Calculated properties

crystal, symmetry, system, functional, remark, magnetic moment per atom [μB/atom]
FeIr, R-3m, +1.5% biaxial strain in the (0001) plane, PBE, -, 0.0
tetragonal Co2 Hf1 Sc1, "P4/mmm, No. 123", P4/mmm atomic arrangement with 33% mixed pairs, PBE, doubtful, 0.3
rhombohedral Mn1 W3, "R-3m, No. 166", -, r²SCAN, -, 0.5
CdMnSeTe, R3m, spins alternating (10-11) planes, PBE, -, 0.0